WFe2Co9Ga4 in P4/mmm, No. 123 was studied in r2SCAN meta-GGA, where its density equals 9.66 g/cm3, its energy above the lowest-energy combination of other phases equals 44 meV per atom, its E_coh per atom equals 4.58 eV atom⁻¹ and its D(EF) equals 0.27 per eV per atom.
Hf4Nb2Mn7 in R-3m, No. 166 was studied in r2SCAN meta-GGA, where its density equals 9.97 g/cm3, its energy above the lowest-energy combination of other phases equals 34 meV per atom, its E_coh per atom equals 4.81 eV atom⁻¹ and its D(EF) equals 0.65 per eV per atom.
Within r2SCAN meta-GGA, KTa20Te10 in I4/m, No. 87 is found to have a magnetic moment of 0.00 Bohr magnetons per atom.
Within r²SCAN+U, Mn3O2(OH)2 in I2_13, No. 199 is found to have a magnetic moment of 0.00 Bohr magnetons per atom.
SrCoO2F in P21/m was studied in r²SCAN+U, where its calculated bandgap energy equals 2.83 eV.
Co2Ni6Cu2H5 in P-3m1, No. 164 was studied in r2SCAN meta-GGA, where its G equals 69 GPa and its tensile modulus equals 185 GPa.
VWN3 in P2_1/c, No. 14 was studied in r2SCAN meta-GGA, where its V/N equals 9.8 Å³ per atom.
CeVO4 in P2_1/c, No. 14 was studied in r2SCAN meta-GGA, where its formation enthalpy equals -3.14 eV atom⁻¹.